DFT results

- Nb4AlC2 [Cmcm, no. 63], (130) facet: RPBE adsorption energy of H by RPBE -1.15 eV